At the r2SCAN level, Ca3PbH2 in No. 63 (calculated at 300 K) shows a κL along a in a single 100 nm grain of 1.4 W/m·K, an intragranular κ_lat along the b axis (grain size 100 nm) of 1.1 W/m·K and a phonon thermal conductivity in the c direction inside one 100 nm grain of 2.0 W/m·K.
According to r2SCAN, ZnRuTeO6 in P42nm (at 300 K) has a frequency below which phonons contribute 50% of κL in 100 nm grains of 108 cm⁻¹ and a frequency below which phonons contribute 90% of κL in 100 nm grains of 222 cm⁻¹.
At the r2SCAN level, ZrTaC2 in No. 166 shows a ΔSC of 0.64 meV, a relative width of the superconducting gap distribution of 31 %, a London penetration depth λL of 40 nm, a coherence length of 170 nm, a phonon-enhanced Sommerfeld coefficient of 4.0 mJ/(K² mol of formula units) and a total DOS at the Fermi level (both spins) of 0.27 per eV per atom.
At the r²SCAN+U level, MnSnTeO6 in No. 150 shows an rms atomic displacement of manganese per Cartesian direction at 298 K of 0.077 Å, an rms atomic displacement of tin per Cartesian direction at 298 K of 0.060 Å, an rms atomic displacement of tellurium per Cartesian direction at 298 K of 0.057 Å and an rms atomic displacement of oxygen per Cartesian direction at 298 K of 0.078 Å.
At the r²SCAN with spin–orbit coupling level, negative charge carriers (e⁻) in BaSi(PO4)2 in No. 12 shows a thermopower at 900 K for a doping level of 1e+18 cm⁻³ of -558 μV/K, a thermopower at 900 K for a doping level of 1e+19 cm⁻³ of -361 μV/K, a thermopower at 900 K for a doping level of 1e+20 cm⁻³ of -176 μV/K and a thermopower at 900 K for a doping level of 1e+21 cm⁻³ of -61 μV/K.
According to r2SCAN, Gd3CuGeS7 in No. 173 (calculated at 600 K) has a frequency below which phonons contribute 50% of κL in 100 nm grains of 40 cm⁻¹ and a frequency below which phonons contribute 90% of κL in 100 nm grains of 98 cm⁻¹.
At the r2SCAN level, ytterbium arsenate in No. 141 (calculated at 300 K) shows an upper cut-off frequency enclosing 50% of the integrated spectral thermal conductivity κ(ω) of 64 cm⁻¹ and an upper cut-off frequency enclosing 90% of the integrated spectral thermal conductivity κ(ω) of 155 cm⁻¹.
At the r²SCAN+rVV10 and r²SCAN level, Ba2Sr2Bi2O in I4/mmm shows a mean LO phonon frequency ωLO of 18 meV.
At the r2SCAN level, Sr2Cu3O5 in Immm shows a Δa/a (%) per 1% ΔV/V of 0.54, a relative change in lattice constant b (%) for a volume expansion of 1% of 0.16 and a percent change in lattice parameter c per 1% change in volume of 0.30.
According to r2SCAN, Sr2BiMnS5 in Cmc21 (remark: may be too low, without LO-TO splitting) has a max. phonon frequency of 369 cm⁻¹.
At the r²SCAN+rVV10 level, tellurium trioxide in No. 12 shows a shortest Te–O bond length of 1.94 Å.
According to r²SCAN+U and HSE06, Cu3CoF8 in No. 1 (remark: signs depend on the cell's orientation) has an e11 of -0.08 C m⁻², an e12 of -0.07 C m⁻², an e13 of -0.03 C m⁻², an e14 of 0.03 C m⁻², an e15 of -0.13 C m⁻² and an e16 of -0.03 C m⁻².
At the r²SCAN+rVV10 level, cadmium tin phosphide chalcopyrite shows an average linear thermal expansion coefficient at room temperature of 4.6 10⁻⁶/K, a mean αL (300–1000 K) of 5.3 10⁻⁶/K, a full-QHA average linear expansion coefficient α at room temperature of 4.7 10⁻⁶/K, an average Gruneisen parameter at room temperature of 0.62, a thermal pressure coefficient at room temperature of 0.92 MPa/K and a ΔVZP/V_static of 0.40 % of volume.
At the HSE06 level, ZnMo2O7 in No. 4 shows an ε∞ of 3.37, an optical index n of 1.84, a birefringence of 0.074, a sub-bandgap reflectance of 0.087 and an electronic dipole polarizability of 15.8 Å³ per formula unit.
According to r2SCAN, Sr2VO3(PO4) in Cm has a largest electro-optic tensor element rij of 6.72 pm/V, a maximum n³r of 35.3 pm/V and a highest n³r normalized by the relative permittivity in the field direction of 4.27 pm/V.
According to r2SCAN, LaAgOS in P4/nmm has a mean LO phonon frequency ωLO of 37 meV.